compound  symmetry  case  theory  remark  substitutional energy [eV]
CdMgS2  P3m1  Ag substituting for Cd, 1 in 9  GGA-PBE  doubtful: it includes the strain energy of another functional's geometry  2.28